Computed values

* cyclo[CCHCHCHCH]* → CHCHCHCHC* on Si-terminated PtSi(011) (b < a < c): r2SCAN+rVV10//rev-vdW-DF2 (remark: not checked against measurements; the surface itself rearranges) ΔE_r (each adsorbed species calculated separately) 0.58 eV
* Zr2Al2O7 (amorphous), reaction Zr-O + H2O → Zr-OH + H-O of one molecule with one Zr-O bond, at one 2.28 Å bond picked as typical, with the attacked Zr bonded to 8 O, and the leaving O to 2 Al and 2 Zr at angles of 99°, 102° and 135° to the bond: r2SCAN on r2SCAN+rVV10 geometries (remark: the same calculation in r2SCAN+rVV10 missed its lab check on reaction energies; a learned potential made the glass; other bonds change too; the search is unsure in glasses with a metal; the attacked bond doesn't fully break) product-state energy with the free molecule plus empty glass as the zero of energy (negative = more stable) 1.76 eV
* I atom transfer from adsorbed SiI2N(CH3)2 to the Si-terminated (112) surface of tetragonal MoSi2, leaving SiIN(CH3)2*: optB88-vdW//rev-vdW-DF2 (remark: not checked against measurements) ΔE_r (each adsorbed species calculated separately) -0.28 eV
* the reaction CH3CNC* → CH3C* + CN* on Ni-terminated δ-Ni2Si(100) (axes b < a < c): RPBE//rev-vdW-DF2 (remark: not checked against measurements) ΔE_r (each adsorbed species calculated separately) -0.36 eV
* reaction C2H2* → 2 CH* on Al-terminated γ-TiAl(110): optB88-vdW//rev-vdW-DF2 (remark: not checked against measurements) ΔE_r (each adsorbed species calculated separately) -0.49 eV
* Cl-transfer step from adsorbed AlHCl2 to the Ru(0001) surface, AlHCl2* → AlHCl* + Cl*: r2SCAN+rVV10//rev-vdW-DF2 (remark: this method puts whole depositions too far uphill) ΔE_r (each adsorbed species calculated separately) -0.38 eV
* amorphous Al3O3N, reaction Al-N + H2O → Al-OH + H-N of one molecule with one Al-N bond, at one 1.82 Å bond picked as typical, with the attacked Al bonded to 2 O and 2 N, and the leaving N to 4 Al at angles of 106°, 115° and 127° to the bond: PBE0-D3(BJ) on r2SCAN+rVV10 geometries (remark: the same calculation in r2SCAN+rVV10 missed its lab check on reaction energies; a learned potential made the glass; other bonds change too; the search is unsure in glasses with a metal; the attacked bond doesn't fully break) product-state energy with the free molecule plus empty glass as the zero of energy (negative = more stable) 0.02 eV
* bare TiN(100), reaction EtSH → SEt* + H* (by S-H scission, with the H going to the surface's N; EtSH = ethanethiol), 1.16 nm² cell: RPBE//r2SCAN+rVV10 (remark: not checked against measurements) energy change of reaction from isolated reactants to adsorbed products 0.13 eV